Simulation summary

HfI3 in P63/mcm
functional: PBEsol with spin–orbit coupling
a-axis resistivity at 300 K: 390 uOhm cm
resistivity ρc at T = 300 K: 70 uOhm cm

bismuth-IV
functional: PBEsol with spin–orbit coupling
a-axis resistivity at 300 K: 200 uOhm cm
electrical resistivity along the b axis at 300 K: 160 uOhm cm
resistivity ρc at T = 300 K: 140 uOhm cm
observed: Bi (R-3m): resistivity = 116 μΩ cm (single crystal, in the basal plane, 293 K), resistivity = 135 μΩ cm (along c, 300 K)